First-principles data

r²SCAN gives orthorhombic Ba₂PtSi₃ (Pmm2, No. 25) a shear modulus of 38.3 GPa, a Young's modulus of 96.4 GPa, a Poisson ratio of 0.26, a density of 5.98 g/cm³, a hydrostatic bulk modulus of 65.3 GPa and a universal anisotropy index of 0.21. r²SCAN predicts that rhombohedral Sr₆Ir₅O₁₅ (R32, No. 155) has an other spins edge below the valence band top of 0.02 eV and an other spins edge above the conduction band bottom of 0.25 eV. r²SCAN predicts that orthorhombic MgPd₂Si (Cmcm, No. 63) has a width of hyperbolic range of 0.00 eV and a mean interband ε2 from 800 to 2500 nm of 28. r²SCAN gives trigonal Fe₂Rh₃Cu (P-3m1, No. 164) a net magnetic moment of 1.57 μB/atom.